According to HSE06 on r2SCAN+rVV10 geometries, an unsupported 6-cation-layer (100) slab cleaved from ferroelectric o-ZrO2 (Pca21) (polar direction c, surface excess of 2 O per 26 Å² on each side, as peroxo species) (remark: not checked against measurements) has a surface formation energy (mean of both faces, relative to the crystal and free O2 at 0 K) of 2.01 J/m^2, a total energy referenced to the bulk monoclinic (P21/c) crystal and isolated O2 molecules at T = 0 K of 599.8 meV per cation, an energy of the uncleaved crystal above the bulk monoclinic phase (space group P21/c) of 62.7 meV per cation, a peroxide formation energy per added O, referenced to the clean slab and O2 (negative = exothermic) of 0.508 eV, an absolute difference in E_vac between the top and bottom surfaces of 0.00 eV and an IP − IP_bare (each from the bulk valence band edge and averaged over both faces) of 1.34 eV.
At the HSE06 on r2SCAN+rVV10 geometries level, a free-standing (100) film of 4 cation layers cut from rock salt (Fm-3m) GaN (bare) (remark: not checked against measurements) shows a surface formation energy (mean of both faces) of 1.02 J/m^2, an energy relative to bulk wurtzite (P63mc) of 1251.5 meV per cation, an energy of the crystal that it was cut from relative to the bulk wurtzite (P63mc) phase of 967.8 meV per cation and an absolute difference in E_vac between the top and bottom surfaces of 0.01 eV.
According to PBEsol on r2SCAN+rVV10 geometries, a free-standing (101) slab of tetragonal (P42/nmc) Hf0.5Zr0.5O2 with 5 cation layers (orientation given in the axes of a 3.6 × 3.6 × 5.2 Å cell, Hf planes alternating with Zr planes, 1 HF per surface, in-plane cell area 45 Å²) (remark: not checked against measurements) has a surface formation energy (mean of both faces, relative to the crystal and free HF at 0 K) of 0.43 J/m^2, a total energy referenced to the bulk monoclinic (P21/c) crystal and isolated HF molecules at T = 0 K of 227.1 meV per cation, an energy of the uncleaved crystal above the bulk monoclinic phase (space group P21/c) of 106.6 meV per cation and an E_ads per HF on the clean slab (negative if exothermic) of -2.220 eV.
According to r2SCAN+rVV10, a free-standing (001) film of 6 cation layers cut from anatase (I41/amd) TiO2 (2×2 cell, with 3 × (O replaced by 2 F) on each face per 57 Å² cell) (remark: not checked against measurements) has a surface formation energy (mean of both faces, relative to the crystal and free HF and H2O at 0 K) of -0.34 J/m^2, a reaction energy relative to the bare film per O replaced by 2 F, consuming HF and releasing H2O (negative if favorable) of -2.017 eV, an absolute difference in E_vac between the top and bottom surfaces of 0.00 eV and an IP − IP_bare (each from the bulk valence band edge and averaged over both faces) of 1.76 eV.
According to r2SCAN+rVV10//rev-vdW-DF2, the (011) surface of PtSi [Pnma] (outer planes as cut: Pt2/Si2/Si2/Pt2 at depths of 0.0/0.9/1.9/2.7 Å, axes: 5.7 × 3.6 × 6.0 Å) (remark: not checked against measurements) has a surface formation energy of 2.21 J/m^2.
According to PBEsol in Quantum ESPRESSO on r2SCAN+rVV10 geometries, a free-standing (110) film of 5 cation layers cut from monoclinic (P21/c) HfO2 (bare) (remark: not checked against measurements) has a surface formation energy (mean of both faces) of 1.75 J/m^2.
At the PBEsol on r2SCAN+rVV10 geometries level, an isolated slab of 6 cation layers cleaved from bulk α-Ga2O3 (corundum, R-3c) along the (11-20) plane (2 adsorbed HF per face per 39 Å² surface unit cell, indices based on a 5.0 × 5.0 × 13.4 Å unit cell) (remark: not checked against measurements) shows a surface formation energy (mean of both faces, relative to the crystal and free HF at 0 K) of -0.03 J/m^2, an energy relative to the bulk β (C2/m) phase and free HF at 0 K of 17.9 meV per cation, an energy of the crystal that it was cut from relative to the bulk β (C2/m) phase of 24.7 meV per cation and an E_ads per HF on the clean slab (negative if exothermic) of -1.801 eV.
At the RPBE//rev-vdW-DF2 level, the (210) surface of Mo3Al [Pm-3n] (outer planes as cut: Al/Mo/AlMo4/Mo at depths of 0.0/0.6/1.1/1.7 Å) (remark: not checked against measurements) shows a surface formation energy (at mid-range chemical potentials) of 2.51 J/m^2.
At the LDA on r2SCAN+rVV10 geometries level, an isolated slab of 8 cation layers cleaved from bulk α-Al2O3 (corundum, R-3c) along the (01-12) plane (3 adsorbed H2O per face per 24 Å² surface unit cell, indices based on a 4.8 × 4.8 × 13.0 Å unit cell) (remark: the same calculation in r2SCAN+rVV10 missed its lab check) shows a surface formation energy (mean of both faces, relative to the crystal and free H2O at 0 K) of -1.29 J/m^2 and an E_ads per H2O on the clean slab (negative if exothermic) of -1.679 eV.
At the r2SCAN+rVV10//rev-vdW-DF2 level, cubic Mo3Si(110) surface [Pm-3n] (outer planes as cut: Mo2/Mo2/Si2/Mo2 at depths of 0.0/0.9/1.7/2.6 Å) (remark: not checked against measurements) shows a surface formation energy (at mid-range chemical potentials) of 3.82 J/m^2.
According to r2SCAN+rVV10//rev-vdW-DF2, orthorhombic ZrSi2(111) surface [Cmcm] (outer planes as cut: Si/Si2/Si/Zr at depths of 0.0/0.8/1.6/1.7 Å, axes: 3.7 × 14.8 × 3.7 Å) (remark: not checked against measurements) has a surface formation energy (at mid-range chemical potentials) of 2.27 J/m^2.
According to one-shot HSE06 on r2SCAN+rVV10 orbitals and geometries, a free-standing (01-11) film of 6 cation layers cut from hexagonal (P-3m1) La2O3 (indexing cell 3.9 × 3.9 × 6.1 Å, surface cell 2×1, H2O coverage per face: 5 per 55 Å²) (remark: the same calculation in r2SCAN+rVV10 missed its lab check) has a surface formation energy (mean of both faces, relative to the crystal and free H2O at 0 K) of -0.66 J/m^2 and an E_ads per H2O on the clean slab (negative if exothermic) of -0.907 eV.
According to RPBE//rev-vdW-DF2, orthorhombic TiSi(100) surface [Pnma] (outer planes as cut: Ti/Ti/Si/Si at depths of 0.0/1.0/1.8/2.4 Å, axes: 6.5 × 3.6 × 5.0 Å) (remark: not checked against measurements) has a surface formation energy (at mid-range chemical potentials) of 3.10 J/m^2.
According to one-shot HSE06 on r2SCAN+rVV10 orbitals and geometries, a substrate-free film of 10 cation layers cut parallel to (11-20) from a wurtzite-type AlN crystal (P63mc) (27 Å² surface cell, 1 HF added to each of the top and bottom faces) (remark: not checked against measurements) has a surface formation energy (mean of both faces, relative to the crystal and free HF at 0 K) of 0.66 J/m^2, a ΔE vs. bulk WZ (P63mc) + free HF at 0 K of 110.3 meV per cation and an E_ads per HF on the clean slab (negative if exothermic) of -2.985 eV.
According to r2SCAN on r2SCAN+rVV10 geometries, a free-standing rutile (P42/mnm) GeO2(001) slab with 6 cation layers (zero adsorbate coverage) (remark: not checked against measurements) has a surface formation energy (mean of both faces) of 2.23 J/m^2, a total energy referenced to the bulk rutile structure (space group P42/mnm) of 900.1 meV per cation and an absolute difference in E_vac between the top and bottom surfaces of 0.00 eV.
According to RPBE//rev-vdW-DF2, tetragonal Al3Ta(213) surface [I4/mmm] (outer planes as cut: Al/Al/Al/Ta at depths of 0.0/0.4/0.7/1.1 Å, axes: 3.8 × 3.8 × 8.6 Å) (remark: not checked against measurements) has a surface formation energy (at mid-range chemical potentials) of 1.65 J/m^2.
At the rev-vdW-DF2 level, tetragonal ZrAl3(101) surface [I4/mmm] (outer planes as cut: Al/Al/Al/Zr at depths of 0.0/0.5/1.0/1.5 Å, axes: 4.0 × 4.0 × 17.3 Å) (remark: not checked against measurements) shows a surface formation energy (at mid-range chemical potentials) of 1.92 J/m^2, a surface formation energy (Al-poor limit) of 1.96 J/m^2 and a surface formation energy (Al-rich limit) of 1.88 J/m^2.
According to optB88-vdW//rev-vdW-DF2, orthorhombic TiSi2(110) surface [Fddd] (outer planes as cut: Si2/Si2/Ti2/Si2 at depths of 0.0/0.7/1.4/2.1 Å, axes: 4.8 × 8.3 × 8.5 Å) (remark: not checked against measurements; in this method the crystal is unstable against its neighbouring phases) has a surface formation energy (at mid-range chemical potentials) of 1.78 J/m^2.
According to optB88-vdW//rev-vdW-DF2, hexagonal Ti5Si3(10-11) surface [P63/mcm] (outer planes as cut: Ti/Si/Ti2/Si at depths of 0.0/0.1/0.7/1.2 Å) (remark: not checked against measurements) has a surface formation energy (at mid-range chemical potentials) of 2.34 J/m^2.
According to r2SCAN+rVV10//rev-vdW-DF2, tetragonal MoSi2(103) surface [I4/mmm] (axes: 3.2 × 3.2 × 7.9 Å) (remark: not checked against measurements) has a surface formation energy of 2.69 J/m^2.
At the RPBE//rev-vdW-DF2 level, cubic IrAl(211) surface [Pm-3m] (remark: not checked against measurements) shows a surface formation energy of 1.96 J/m^2.
At the rev-vdW-DF2 level, orthorhombic HfSi(011) surface [Pnma] (outer planes as cut: Hf2/Hf2/Si2/Si2 at depths of 0.0/0.8/1.6/2.2 Å, axes: 6.9 × 3.8 × 5.2 Å) (remark: not checked against measurements) shows a surface formation energy (at mid-range chemical potentials) of 2.96 J/m^2, a surface formation energy (Si-poor limit) of 2.68 J/m^2 and a surface formation energy (Si-rich limit) of 3.25 J/m^2.